First-principles data

At the r²SCAN+rVV10 level, Cs₂AlOHF₅ (P2₁/c, monoclinic) shows a magnetic moment of 0.00 μB/atom.
According to r2SCAN, Y₅PdAu₄Ga₃₀ intermetallic (P4/m, tetragonal) has a magnetic moment of 0.00 μB/atom.
According to PBEsol, lanthanum aluminum sulfide (La₄AlS₃) (Pm-3m, cubic) has a magnetic moment of 0.00 μB/atom.
According to r2SCAN, lead ruthenium oxide (Pb₂Ru₂O₇) (Ima2, orthorhombic) has a magnetic moment of 0.00 μB/atom.
According to r²SCAN+rVV10, lithium bismuth selenide (LiBiSe₂) (P4₁2₁2, tetragonal) has a magnetic moment of 0.00 μB/atom.
According to HSE06+D3, YRhSe₂S (Pnma, orthorhombic) has a magnetic moment of 0.00 μB/atom.
According to r2SCAN, DyHg₂ intermetallic (P6/mmm, hexagonal) (remark: 4f moments left out; the magnetic order is undecided) has a magnetic moment of 0.07 μB/atom.
According to HSEsol, germanium oxide (GeO₂) (Pbca, orthorhombic) has a magnetic moment of 0.00 μB/atom.
According to r2SCAN, calcium hafnium antimonide (CaHfSb) (P4/nmm, tetragonal) has a magnetic moment of 0.00 μB/atom.
At the r²SCAN+rVV10 level, Ca₂Y₄Te₅Cl₂ (R-3m, rhombohedral) shows a magnetic moment of 0.00 μB/atom.
At the r2SCAN level, Th₃PoO₈ (Cm, monoclinic) shows a magnetic moment of 0.00 μB/atom.
At the r2SCAN level, manganese rhodium oxide (MnRh₂O₄) (Fd-3m, cubic) shows a magnetic moment of 0.00 μB/atom.
At the r²SCAN+rVV10 level, zinc beryllium telluride (ZnBe₂Te₃) (Imm2, orthorhombic) shows a magnetic moment of 0.00 μB/atom.
At the r²SCANh level, silver copper oxide (Ag₂CuO₄) (P2₁/c, monoclinic) shows a magnetic moment of 0.13 μB/atom.
At the r2SCAN level, potassium tantalum oxide (K₁₂TaO₆) (R-3, rhombohedral) shows a magnetic moment of 0.00 μB/atom.
At the r2SCAN level, strontium tin oxide (Sr₄Sn₃O₁₀) (I4/mmm, tetragonal) shows a magnetic moment of 0.00 μB/atom.
At the r²SCAN+rVV10 level, TeSe2 (P-3) shows a magnetic moment of 0.00 μB/atom.
According to HSE06, zinc gallium tin nitride (ZnGa₂SnN₄) (I-4, tetragonal) has a magnetic moment of 0.00 μB/atom.
According to r2SCAN, Ta2Ge (P-62m) has a magnetic moment of 0.00 μB/atom.
At the HSE06 level, Na₂CaSiS₄ (P2₁2₁2, orthorhombic) shows a magnetic moment of 0.00 μB/atom.
According to r²SCAN+rVV10, LiCuMo2N4 (R3m) (remark: the magnetic order is undecided) has a magnetic moment of 0.00 μB/atom.
According to HSE06, NaLaZr2N4 (R-3m) has a magnetic moment of 0.00 μB/atom.
According to r²SCAN+U, zinc nickel oxide (Zn₂Ni₃O₈) (R-3m, rhombohedral) has a magnetic moment of 0.00 μB/atom.
According to r²SCAN+D4, C₈H₈BNF₂ (P2₁, monoclinic) has a magnetic moment of 0.00 μB/atom.
According to HSE06, Na3In2Hf4N8F (R-3m) has a magnetic moment of 0.00 μB/atom.
At the r2SCAN level, Ta₂O₃F₃ (Pmmn, orthorhombic) shows a magnetic moment of 0.00 μB/atom.
At the r2SCAN level, lithium bismuth sulfide (LiBiS₂) (R-3m, rhombohedral) shows a magnetic moment of 0.00 μB/atom.
At the optB86b-vdW level, tantalum selenide (Ta₅Se₈) (P-3m1, trigonal) shows a magnetic moment of 0.10 μB/atom.
According to r²SCAN+rVV10, Ca3Al2O6 (I4/mmm) has a magnetic moment of 0.00 μB/atom.
According to r2SCAN, YPdGa6 (P4/mmm) has a magnetic moment of 0.00 μB/atom.
At the r²SCAN+rVV10 level, KMgHF₂ (P4/mmm, tetragonal) shows a magnetic moment of 0.00 μB/atom.
According to r2SCAN, tellurium(IV) oxide (TeO₂) (P-3m1, trigonal) has a magnetic moment of 0.00 μB/atom.